First-principles data

We ran DFT-r2SCAN on Cr2WV2 (space group R-3m) and found that its elastic constant C33 is 319.5 GPa, its elastic constant C44 is 116.5 GPa, its Poisson's ratio (Hill average) is 0.341, its longitudinal speed of sound in a polycrystal is 6.042 km/s, its transverse speed of sound in a polycrystal is 2.967 km/s and its elastic Debye temperature is 422.2 K. When zinc-blende beryllium selenide (space group F-43m) (-1% isotropic strain within the (111) plane) is calculated with DD-PBE0, the calculated smallest direct gap is 5.557 eV. Measurements on unstrained BeSe (zincblende, F-43m) find a smallest direct gap of 5.5 eV (direct gap at zone centre).